Simulation summary

crystal & space group & theory & formation energy [eV per atom] \\
\hline
Cu2ZnIn2Se5 & Cm & DFT-r2SCAN & -0.60 \\
CaRh2Ge2 & I4/mmm & DFT-r2SCAN & -0.87 \\
Rb$_2$MnI$_4$ & I4/mmm & DFT-r2SCAN & -1.47 \\
YZrInAl & P4mm & DFT-PBEsol & -0.37 \\